## Ba3YMo2O9 in Cm
DFT-HSE06 results
computed band gap Eg: 1.46 eV

## ErCu(TeO3)2Cl in P21/c
r2SCAN+U results
remark: 4f levels left out
computed band gap Eg: 2.42 eV

## Rh₂Pd₃Pt₂ in C2/m
DFT-r2SCAN results
computed band gap Eg: 0.00 eV

## K₂RaMnV₂O₈ in P-3m1
DFT-HSE06 results
computed band gap Eg: 4.05 eV

## Lu₂ZnO₄ in C2/m
DFT-HSE06 results
computed band gap Eg: 4.40 eV

## C₁₃H₁₇NO₄S in P2₁
DFT-HSE06 results
computed band gap Eg: 5.28 eV

## Bi₆HfO₈(PO₄)₂ in C2
DFT-HSE06 results
computed band gap Eg: 4.11 eV

## La₂In₃Bi₃ in Pmmm
DFT-HSE06 results
computed band gap Eg: 0.00 eV

## K₂TlNpSe₄ in P2/m
DFT-HSE06 results
computed band gap Eg: 0.00 eV

## Au₂SiSb in R-3m
DFT-r2SCAN results
computed band gap Eg: 0.00 eV

## NaSn₂Sb₂ in R-3m
r2SCAN+rVV10 results
computed band gap Eg: 0.00 eV

## Na₂BaCeF₈ in I-4m2
DFT-HSE06 results
computed band gap Eg: 4.71 eV

## Ti₃MnNi₂Al₃ in P-62m
DFT-r2SCAN results
computed band gap Eg: 0.00 eV

## RbTlAu₂I₄ in I222
DFT-HSE06 results
computed band gap Eg: 3.11 eV

## Mg₂CoH₄ in Cmcm
DFT-HSE06 results
computed band gap Eg: 1.54 eV

## C₁₁H₁₅N₅O₆ in P2₁
DFT-HSE06 results
computed band gap Eg: 2.85 eV

## Cu₂CdMnS₄ in I-42m
DFT-HSE06 results
computed band gap Eg: 0.00 eV

## Li₃Pu₂ZrS₆ in C2/m
DFT-HSE06 results
computed band gap Eg: 0.00 eV

## K₂RuBr₆ in C2/m
DFT-HSE06 results
computed band gap Eg: 1.67 eV

## SrSbSe₂F in P4/nmm
DFT-HSE06 results
computed band gap Eg: 0.14 eV

## AgCrTe₄ in P2/m
DFT-HSE06 results
computed band gap Eg: 0.00 eV

## α-AgVO₃ in C2/c
DFT-HSE06 results
computed band gap Eg: 3.13 eV

## SrPbF4 in P4/mmm
DFT-HSE06 results
computed band gap Eg: 5.61 eV

## Sr₁₁InP₉ in Iba2
r2SCAN+rVV10 results
computed band gap Eg: 1.63 eV